First-principles data

## TiPtIr2Si4 (space group Pm, #6), +3% [001] uniaxial strain
GGA-PBEsol results
longest distance from Ir to its first shell of neighbours: 3.118 Å
mean transverse strain: -1.175 %

## IrMoO5 (space group Amm2, #38), -2.4% (001) biaxial strain
r2SCAN meta-GGA results
longest distance from Ir to its first shell of neighbours: 2.055 Å
strain normal to the (001) plane: 1.103 %

## IrNi7Si8 (space group Cm, #8), +3% (001) biaxial strain
GGA-PBEsol results
longest distance from Ir to its first shell of neighbours: 2.785 Å
strain normal to the (001) plane: -3.101 %

## IrCuAs2I2 (space group P21/c, #14), under 2 GPa pressure
PBE+D3(BJ) results
longest distance from Ir to its first shell of neighbours: 2.591 Å
change in volume: -2.709 %